SrO4 [No. 10] by rVV10 → mean distance from the Sr site to its 10 nearest neighbours 2.606 Å